r2SCAN+rVV10 gives SrCuTe2Se4 in I-42m an average volume per atom of 26.0 Å³ per atom.
r2SCAN gives Li4TiO4 in Cmcm, no. 63 a modulus of elasticity in shear of 45.8 GPa, a tensile modulus of 117 GPa, a Poisson's ratio of 0.27, a density of 2.61 g/cm³, a bulk modulus B of 85.9 GPa and a universal anisotropic index of 0.26.
r2SCAN predicts that CaPb(CO3)2 in R-3, no. 148 has a Bader volume averaged over Ca sites of 11.9 Å3, a Bader volume averaged over Pb sites of 22.1 Å3, a Bader volume averaged over C sites of 3.4 Å3 and a Bader volume averaged over O sites of 15.6 Å3.
r2SCAN+rVV10 predicts that BaAg2BiS4 in I-42m, no. 121 has an average volume per atom of 24.9 Å³ per atom.
r2SCAN predicts that Nd4MnOSe6 in P63mc, no. 186 has a ratio of bulk modulus to shear modulus of 2.38, a longitudinal sound velocity of 4.12 km s⁻¹, a speed of sound (transverse waves) of 2.14 km s⁻¹, a Debye velocity of 2.40 km s⁻¹, a Debye temperature θD of 248 K and a minimal lattice thermal conductivity (k_min) of 0.57 W/m·K.
r2SCAN gives La3AuC in C2/m, no. 12 a modulus of elasticity in shear of 18.0 GPa, a tensile modulus of 48.1 GPa, a Poisson's ratio of 0.34, a density of 7.58 g/cm³, a bulk modulus B of 46.6 GPa and a universal anisotropic index of 0.60.
r2SCAN gives Ru2GaGe in Fm-3m a plasma energy ħω_p of 7.02 eV, a √⟨v_F²⟩ of 7.22 ×10⁵ m/s and a product of electrical resistivity ρ and carrier mean free path λ of 8.82 ×10⁻¹⁶ Ω m².
r2SCAN+U+rVV10 predicts that C2H6MnO6 in P21/c has a total magnetic moment per atom of 0.00 μB/atom.
r2SCAN gives RhCu3Al6 in Pnnm, no. 58 a plasma energy ħω_p of 5.76 eV, a √⟨v_F²⟩ of 9.16 ×10⁵ m/s, a product of electrical resistivity ρ and carrier mean free path λ of 14.0 ×10⁻¹⁶ Ω m², a lowest plasma frequency ωp of 4.97 eV, a maximum plasma frequency of 6.36 eV and an electrical resistivity times electron mean free path (ρ·λ) for transport along the best axis of 11.5 ×10⁻¹⁶ Ω m².
r2SCAN predicts that Ca2Pt6Sb in C2/m, no. 12 has a Ca-site Vzz of 1.04 ×10²¹ V/m², an electric field gradient asymmetry η at the calcium nucleus of 0.05, an abs(CQ) for Ca of 1.02 MHz, a position of the highest-frequency peak in the calcium NQR spectrum of 0.219 MHz, a Sb-site Vzz of -11.1 ×10²¹ V/m² and an electric field gradient asymmetry η at the antimony nucleus of 0.28.
HSE06 gives Ca2MoO4 in Pbca, no. 61 a theoretical band-gap energy of 1.77 eV.
r2SCAN gives TaVPd in P4/nmm a Bader volume averaged over Ta sites of 16.4 Å3, a Bader volume averaged over V sites of 12.6 Å3 and a Bader volume averaged over Pd sites of 17.3 Å3.
r2SCAN gives Ti2Sn in P63/mmc, no. 194 a DOS at the Fermi level (SOC included) of 0.26 per eV per atom.
r2SCAN predicts that Sr2Mg3Ir2 in C2/m, no. 12 has a lightness (L*) of 78, a color coordinate a* of 2, a b* value of 4 and a CIELAB chroma of 5.
r2SCAN gives Pu2RuAg in P4/mmm an interband contribution to ε2 at 3 eV of 16 and an interband contribution to ε2 at 5 eV of 7.8.
r2SCAN + SOC predicts that C23H14O in P-1, no. 2 has a valence-band spin splitting of 0.00 meV, a valence-band spin-splitting strength αv of 0.00 eV Å, a conduction-band spin splitting Δc of 0.00 meV and a conduction band spin splitting parameter αc of 0.00 eV Å.
r2SCAN+U gives LaNiO3 in R-3c a m(Ni) of 1.19 μB and a m(O) of -0.08 μB.
r2SCAN+U predicts that Na3NiRh3O8 in R-3m, no. 166 has a total magnetic moment per atom of 0.00 μB/atom.
r2SCAN predicts that ZrTiZn4 in Pmmm, no. 47 has a Bader volume averaged over Zr sites of 15.4 Å3, a Bader volume averaged over Ti sites of 12.3 Å3 and a Bader volume averaged over Zn sites of 17.1 Å3.
r2SCAN + SOC gives BaBiBO4 in P21/m a valence-band spin splitting of 0.00 meV, a valence-band spin-splitting strength αv of 0.00 eV Å, a conduction-band spin splitting Δc of 0.00 meV and a conduction band spin splitting parameter αc of 0.00 eV Å.
r2SCAN gives MgVCoRu in F-43m, no. 216 a ratio of absorption cross-section to particle volume for a small sphere suspended in water at wavelengths of 400 to 700 nm of 8.0 μm²/μm³ and a ratio of absorption cross-section to particle volume for a small sphere suspended in water at wavelengths of 700 to 1350 nm of 2.6 μm²/μm³.
HSE06 predicts that K6Co2O7 in P21/c, no. 14 has a theoretical band-gap energy of 3.23 eV.
r2SCAN+U+rVV10 shifted to the HSE06 gap predicts that C3H11MnNO8P2 in P-1, no. 2 has a long-wavelength index of refraction of 1.63, an electronic dielectric constant of 2.65, a real refractive index (589 nm) of 1.64, a long-wavelength birefringence of 0.027, a birefringence at 589 nm of 0.028 and a Vd of 68.
r2SCAN gives Fe4Co8GaGe3 in R-3m, no. 166 a Bader volume averaged over Fe sites of 10.4 Å3, a Bader volume averaged over Co sites of 11.4 Å3, a Bader volume averaged over Ga sites of 11.7 Å3 and a Bader volume averaged over Ge sites of 13.3 Å3.